Task: estimate the harmonic transition-state theory on RPBE//rev-vdW-DF2 result for the reaction SiN* → N* + Si* on Si-terminated Mo<sub>3</sub>Si(110).
Answer: log10 of the rate constant of the forward reaction in s⁻¹ at 200 °C 4.6, log10 of the rate constant of the forward reaction in s⁻¹ at 300 °C 6.0, log10 of the rate constant of the forward reaction in s⁻¹ at 400 °C 7.0 and log₁₀(k_−1/s⁻¹), reverse step, per site with θ = 1 for each reacting adsorbate, T = 300 °C 8.3